GGA-PBE gives Mg5Cd2O7 (I4/mmm) (+1.5% biaxial strain in the (001) plane) a mean atomic volume of 11.2 A^3/atom.